Calculations on near-interface O vacancy in SiO2/Ge(001) (0.5 Å into the amorphous SiO2 from interface 1, total charge 0, reaction: Si-Ge + H2 → Si-H + H-Ge) with HSE06 + transition-state theory with a kT/h prefactor (remark: one path at one site in one model; an end point may not be fully relaxed; may include a change elsewhere in the stack; more than one step, with one saddle converged; not checked against measurements) yield a log10 of the backward rate constant in s⁻¹, including ZPE correction, at 125 °C of -8.1 and a log10 of the backward rate constant in s⁻¹, including ZPE correction, at 400 °C of 0.7.
With harmonic transition-state theory on optB88-vdW//rev-vdW-DF2, we obtain for the decomposition of adsorbed Ni(CH3N(CH2)CH2CH2N(CH3)CH3) to an adsorbed Ni atom and adsorbed CH3N(CH2)CH2CH2N(CH3)CH3 on the Al-terminated (10-11) surface of Ni2Al3 (remark: the same calculation in rev-vdW-DF2 missed its lab check on barriers; the surface itself rearranges) a 200 °C forward rate constant, log10(k/s⁻¹) of 1.0, a 300 °C forward rate constant, log10(k/s⁻¹) of 3.1 and a 400 °C forward rate constant, log10(k/s⁻¹) of 4.6.
With r2SCAN meta-GGA, we obtain for a N-for-O substitution in HfO2 (hafnium oxide) (Pca2_1, orthorhombic) (oxygen site having 3 hafnium neighbours, mean distance 2.10 Å, excess of spin-up over spin-down worth 1 μB at charge +2 and 0 μB at charge +1, charge +2 relaxed to a metastable form) a ΔQ (+2/+1) of 3.11 amu^½ Å and a maximum ionic displacement between the +2 and +1 charge states of 0.25 Å.
Calculations on Ga on In's site beside a vacancy of Se in free-standing monolayer InSe with rev-vdW-DF2 (remark: a lower bound, as the guest's own compounds aren't counted; not checked against measurements) yield an uncharged-defect formation energy (In-rich, μ_Ga from solid Ga) of 1.23 eV and an uncharged-defect formation energy (Se-rich, μ_Ga from solid Ga) of 1.23 eV.
Calculations on the reaction CH3OH* → CH2OH* + H* on Ir(111) precovered with 3.9 CO per nm² (1.03 nm² cell) with harmonic transition-state theory on RPBE//rev-vdW-DF2 (remark: any barrier to entering the layer is left out) yield a log10(reaction probability per collision from the gas) at 300 °C, site blocking by the layer ignored of -14.8.
With PBEsol with a finer k-mesh on r2SCAN+rVV10 geometries, we obtain for a shorted capacitor of polar (Pca21) Hf0.5Zr0.5O2 (111) between Ru(0001) electrodes (6 cation planes thick, ordered alloy, hcp Ru strained to fit the film, abrupt single-domain model, polarization counted from cubic fluorite, with Zn in place of all the outermost cations and 1 O removed for each outermost cation at its top interface, at the top electrode) (remark: the same calculation in r2SCAN+rVV10 missed its lab check; includes any change in the interface's bonding) a switching-induced shift of the electron injection barrier (P away from minus toward the electrode) of 0.30 eV.
With DFT (PBEsol), we obtain for the band of the Si-O stretch of OH bonded to Si (mixed with the bend of OH bonded to Si; motion of the slab's own bonds; the higher in wavenumber of 2 such; 2 modes per cell) at the reacting site after the step O-H* + SiMe3(OMe) → O-SiMe2(OMe)* + CH4 on hydroxylated α-cristobalite SiO2(101) (single silanols, 4.9 OH/nm²) (1.6 nm² surface cell) (remark: the product may have lower forms) a mean bond length ⟨r⟩ of the stretching bonds of 1.625 Å.
Calculations on a defect pair of an Al-for-Zr substitution and a Ge-for-Zr substitution in monoclinic ZrO2 (P2_1/c, monoclinic) (net charge -3 e) with r2SCAN meta-GGA (remark: such values missed their lab check) yield an initial-state O 1s core-level binding energy shift relative to the pristine crystal for an atom 4.5 Å from the defect center of -0.91 eV.
Calculations on a Si vacancy with added H near the interface of pseudomorphic Si0.75Ge0.25 on Si(001) (d_int = 3.4 Å (in Si0.75Ge0.25, from interface #1)) with HISS (remark: one site in one model; one charge is only metastable; the same calculation in HSE06 missed its lab check) yield a (-1/-2) charge transition level above the VBM of Si0.75Ge0.25 of 1.38 eV.
With HSE06 on r2SCAN geometries, we obtain for a Zn atom (bonded to 4 O; 2.53 Å from the defect) at interstitial H (charge -1; as H on metal; nearest metals In at 1.8 Å, Zn at 2.5 Å, Zn at 2.6 Å, Zn at 2.7 Å and Zn at 3.2 Å) in a-InZnO (In:Zn = 1:3) (remark: such values missed their lab check; a learned potential made the glass; usually not the lowest form at this charge) a ⁶⁷Zn quadrupolar coupling constant C_Q of -16.8 MHz.
With LDA on r2SCAN+rVV10 geometries, we obtain for a short-circuited RuO2(100)/Hf0.5Zr0.5O2(001)/RuO2(100) capacitor with a polar Pca2_1 film and O-terminated electrodes (8 cation planes thick, ordered alloy, rutile RuO2 strained to fit the film, abrupt single-domain model, polarization counted from cubic fluorite, with 1/2 N added for each outermost cation at its top interface, polarized away from the top interface) (remark: not checked against measurements; sensitive to spin) an out-of-plane E-field in the film (negative if depolarizing) of -6.9 MV/cm.
Calculations on a surface Ga atom (bonded to 5 O, and to Cl of the adsorbate; 1.7 Å below the adsorbate-free surface's top heavy atom) beside reacted HCl (split into Cl (on Ga) and H (on O)) on β-phase Ga2O3 (010) facet with a hydroxyl layer of 5.8 terminally bound and 5.8 bridge-bonded OH per nm² (areal coverage of 0.73 per square nanometer) with r2SCAN ΔSCF on r2SCAN+rVV10 geometries (remark: its lab check passed, but had no case like this; its calibration, in a metal, may not carry over; other products may be lower) yield a Ga 2p3/2 BE (vs. E_vac of the adsorbate-free surface, one-point calibration to experiment) of 1122.49 eV.